Computed values

With transition-state theory on r2SCAN+rVV10, we obtain for an adsorbed Ni monomer on two Ni monolayers grown pseudomorphically on Ru(0001) (remark: not checked against measurements; a lower route may have been missed; it's partly embedded in the top layer; the added element's arrangement is assumed; the prefactor is assumed, and may be tenfold off) a single-path rate of place exchange between adatom and surface atom at 25 °C of 4.4e+10 s⁻¹ and a single-path rate of place exchange between adatom and surface atom at 100 °C of 1.5e+11 s⁻¹.
With transition-state theory on PBEsol with r2SCAN+rVV10's prefactor, we obtain for Pt/Cu(110) (single adatom, 1.5% biaxial tensile strain) (remark: not checked against measurements; the prefactor is assumed, and may be tenfold off) a single-path rate of place exchange between adatom and surface atom at 25 °C of 1e+06 s⁻¹, a single-path rate of place exchange between adatom and surface atom at 100 °C of 1.8e+07 s⁻¹, a single-path rate of place exchange between adatom and surface atom at 250 °C of 4.9e+08 s⁻¹ and a single-path rate of place exchange between adatom and surface atom at 400 °C of 3.1e+09 s⁻¹.
With transition-state theory on RPBE, we obtain for a single W atom adsorbed on Al(111) with 1/4 of the top-layer Al atoms replaced by W (remark: not checked against measurements; the adatom is partly embedded, or the surface buckles under it; the added element's arrangement is assumed; the prefactor is assumed, and may be tenfold off) a single-path rate of place exchange between adatom and surface atom at 25 °C of 12000 s⁻¹, a single-path rate of place exchange between adatom and surface atom at 100 °C of 830000 s⁻¹, a single-path rate of place exchange between adatom and surface atom at 250 °C of 1.2e+08 s⁻¹ and a single-path rate of place exchange between adatom and surface atom at 400 °C of 1.9e+09 s⁻¹.
Calculations on a single Co adatom on the Mo(110) surface alloy with 25 at.% Cu in the outermost layer with transition-state theory on PBEsol (remark: not checked against measurements; functionals disagree on its spin; the added element's arrangement is assumed; the prefactor is assumed, and may be tenfold off) yield a single-path rate of place exchange between adatom and surface atom at 25 °C of 0.20 s⁻¹, a single-path rate of place exchange between adatom and surface atom at 100 °C of 130 s⁻¹, a single-path rate of place exchange between adatom and surface atom at 250 °C of 220000 s⁻¹ and a single-path rate of place exchange between adatom and surface atom at 400 °C of 1.5e+07 s⁻¹.
Calculations on a single nickel atom on the (0001) face of zinc with transition-state theory on r2SCAN+rVV10 (remark: this method missed its lab check on barriers; the adatom is partly embedded, or the surface buckles under it; the prefactor is assumed, and may be tenfold off) yield a single-path rate of place exchange between adatom and surface atom at 25 °C of 1100 s⁻¹, a single-path rate of place exchange between adatom and surface atom at 100 °C of 130000 s⁻¹, a single-path rate of place exchange between adatom and surface atom at 250 °C of 3.1e+07 s⁻¹ and a single-path rate of place exchange between adatom and surface atom at 400 °C of 6.8e+08 s⁻¹.
Calculations on a single Ru adatom on W(211) with transition-state theory on PBEsol (remark: the same calculation in r2SCAN+rVV10 missed its lab check on barriers; the prefactor is assumed, and may be tenfold off) yield a single-path rate of place exchange between adatom and surface atom at 25 °C of 6.1e-20 s⁻¹, a single-path rate of place exchange between adatom and surface atom at 100 °C of 1.4e-13 s⁻¹, a single-path rate of place exchange between adatom and surface atom at 250 °C of 2.5e-06 s⁻¹ and a single-path rate of place exchange between adatom and surface atom at 400 °C of 0.026 s⁻¹.
With transition-state theory on RPBE with r2SCAN+rVV10's prefactor, we obtain for a single Co adatom on the Ta(110) surface alloy with 25 at.% Ga in the outermost layer (remark: not checked against measurements; the added element's arrangement is assumed; the prefactor is assumed, and may be tenfold off) a single-path rate of place exchange between adatom and surface atom at 25 °C of 430 s⁻¹, a single-path rate of place exchange between adatom and surface atom at 100 °C of 49000 s⁻¹, a single-path rate of place exchange between adatom and surface atom at 250 °C of 1.1e+07 s⁻¹ and a single-path rate of place exchange between adatom and surface atom at 400 °C of 2.1e+08 s⁻¹.
Calculations on a single osmium atom on the (100) face of nickel with transition-state theory on r2SCAN+rVV10 with RPBE's prefactor (remark: this method missed its lab check on barriers; the prefactor is assumed, and may be tenfold off) yield a single-path rate of place exchange between adatom and surface atom at 25 °C of 1.1e-05 s⁻¹, a single-path rate of place exchange between adatom and surface atom at 100 °C of 0.034 s⁻¹, a single-path rate of place exchange between adatom and surface atom at 250 °C of 320 s⁻¹ and a single-path rate of place exchange between adatom and surface atom at 400 °C of 52000 s⁻¹.